First-principles data

amorphous In-Zn-O with In:Zn = 1:5, Zn atom (bonded to 4 O; 3.22 Å from the defect) at an O vacancy holding one H (charge +1; as H on metal; the missing O was bonded to 1 In and 3 Zn; nearest metals Zn at 2.0 Å, Zn at 2.2 Å, In at 2.6 Å, Zn at 2.7 Å and Zn at 3.2 Å)
functional: LAK on r²SCAN geometries
remark: such values missed their lab check; a learned potential made the glass
quadrupole coupling C_Q of ⁶⁷Zn: 17.0 MHz